- monoclinic Nb1 O8 Ru3 (C2/m, #12): AM05 electronic density of states near the Fermi level (within about 0.4 eV) 0.722 states/eV per atom
- Sc3Sb2Te (C2/c): MACE-MPA-0 (machine-learned potential) isotropic shear modulus μ (Hill approximation) 40.01 GPa, E_VRH 99.08 GPa, highest Γ-point phonon frequency of the simulation cell 198.4 1/cm, E − E(Immm ordering) -0.155 meV/atom, Voigt-Reuss-Hill Poisson ratio ν_VRH 0.238, longitudinal sound velocity v_l (polycrystalline) 4.620 km s⁻¹
- monoclinic In3 La2 S6 Y1 (C2/m, #12), (010) in-plane biaxial strain of +0.75%: PET-OMat-S (machine-learned potential) V/N 28.4 Å³/atom
- tetragonal Cd2 Hg1 S2 Se1 (I4mm, #107): MACE-MPA-0 (machine-learned potential) formation enthalpy -0.32 eV atom⁻¹
- Co3CuAl3 (R3m): PET-OMat-S (machine-learned potential) elastic stiffness coefficient c44 60.14 GPa, Voigt-Reuss-Hill Poisson ratio ν_VRH 0.304, longitudinal sound velocity v_l (polycrystalline) 5.950 km s⁻¹, polycrystalline transverse sound velocity 3.157 km s⁻¹, Debye temperature from elastic constants 450.3 K
- tetragonal Au1 Nb8 (I4/mmm, #139), (001) in-plane biaxial strain of +1%: r²SCAN+SOC calculated band-gap energy 0.00 eV
- monoclinic Ni7 Ru3 (C2/m, #12): GGA-PBEsol (remark: without LO-TO splitting) highest-frequency Γ mode without LO–TO splitting 274 1/cm
- M'-LuTaO4 (P2/c, #13): r²SCAN energy at which optical absorption first reaches 10 per micrometre 5.077 eV, reflectance at 589 nm 14.07 %, 589 nm refractive index 2.201, extinction coefficient at 589 nm 0.000, 193 nm refractive index 2.494, extinction coefficient at 193 nm 0.954
- tetragonal Pb1 S5 Sr4 (I4/mmm, #139): GGA-PBEsol CBM effective mass 0.21 m_0
- orthorhombic Al1 Ca2 Sn3 Zn4 (C222, #21): PET-OMat-S (machine-learned potential) formation enthalpy -0.29 eV atom⁻¹
- monoclinic Cs1 Se2 Ti1 (C2/c, #15), (100) in-plane biaxial strain of -1%: r²SCAN V/N 35.6 Å³/atom
- tetragonal Nb5 Pt3 (P-4m2, #115): PET-MAD-S 1.6 (machine-learned potential) incompressibility 179 GPa
- monoclinic S2 Se1 Sn1 Te1 V1 (Cm, #8): r²SCAN net magnetic moment μ 0.22 μB per atom
- tetragonal O2 Si1 (I41/amd, #141): r²SCAN+SOC CBM effective mass 0.42 m_0; vs experiment: O2 Si1 (amorphous): electron mass 0.5 m_e (film, tunnelling effective mass, thermally grown thin oxide, Fowler-Nordheim tunnelling)
- trigonal C5 Cr1 Sn4 (P3m1, #156): PET-OMat-S (machine-learned potential) incompressibility 128 GPa
- rhombohedral Cd5 S1 Se1 Te3 (R3m, #160): HSE cell parameter a 4.485 angstrom, cell parameter along the c axis 55.02 angstrom, theoretical density 5.489 g/cm³, avg. NN distance r_NN 2.709 angstrom, smallest first-neighbour distance of tellurium 2.797 angstrom, maximum distance from Te to its first-shell neighbors 2.837 angstrom
- Zr2TiS2Se4 (P3m1): PET-OMat-S (machine-learned potential) (remark: doubtful: it includes the strain energy of another functional's geometry) formation enthalpy -1.32 eV atom⁻¹
- hexagonal Co1 Mo1 Ru1 (P63/mmc, #194): r²SCAN V/N 13.0 Å³/atom
- monoclinic As2 La6 P3 Te1 (C2/m, #12): HSE calculated band-gap energy 0.00 eV
- hexagonal K1 Se2 V1 (P63/mmc, #194): LDA incompressibility 68 GPa
- triclinic C10H12N2O8S2 (P-1, #2), at a pressure of 1 GPa: r²SCAN+D3(BJ) cell parameter a 6.693 angstrom, unit cell dimension b 6.743 angstrom, cell parameter along the c axis 7.784 angstrom, theoretical density 1.789 g/cm³, avg. NN distance r_NN 1.184 angstrom, smallest first-neighbour distance of hydrogen 1.037 angstrom
- orthorhombic Bi2 O6 Te1 (Cmce, #64), +2% strain along [010], no Poisson relaxation: r²SCAN calculated direct band gap 2.001 eV
- tetragonal Co5 Fe7 Pt2 (P4/mmm, #123): r²SCAN net magnetic moment μ 2.18 μB per atom
- monoclinic Mg1 Mn1 O8 W2 (P2, #3), moments aligned in the same direction: r²SCAN (remark: doubtful: the cell isn't fully relaxed) largest atomic spin magnetic moment 4.060 μ_B
- tetragonal Cd4 Pb1 Se5 (I4/mmm, #139): PET-MAD-S 1.6 (machine-learned potential) wavenumber of the lowest-lying optical phonon at the Brillouin zone centre (negative if imaginary) 30.13 1/cm
- tetragonal ordered Ga0.6Al0.4As (I-4m2, #119), (001) in-plane biaxial strain of -1%: HSE (remark: doubtful: the k-mesh, or the interpolation on it, may be too coarse) calculated band-gap energy 1.96 eV; vs experiment: Ga0.6Al0.4As (alloy, F-43m): band gap 1.92 eV (film, 296 K, band-edge photoluminescence peak energy, composition by AES)
- Ti3Pd3Si2Ge (P-6): rSCAN electronic density of states near the Fermi level (within about 0.2 eV) 0.498 states/eV per atom
- CaNi2Sb2 (I4/mmm): HSE12s electronic density of states near the Fermi level (within about 0.2 eV) 0.324 states/eV per atom
- Sn3PbO8 (Pm): r²SCAN energy at which optical absorption first reaches 10 per micrometre 2.685 eV, reflectance at 589 nm 17.80 %, 589 nm refractive index 2.435, 193 nm refractive index 1.937, extinction coefficient at 193 nm 0.674
- Ag3PO4 (P-43m): AM05 formation enthalpy -0.95 eV atom⁻¹; vs experiment: Ag3PO4 (P-43n): formation enthalpy -988.31 kJ/mol
- hexagonal C4 In4 Si1 (P63mc, #186): SevenNet-l3i5 (machine-learned potential) formation enthalpy 0.76 eV atom⁻¹
- cubic K2 O6 Po1 Zr1 (Fm-3m, #225): HSE calculated direct band gap 2.321 eV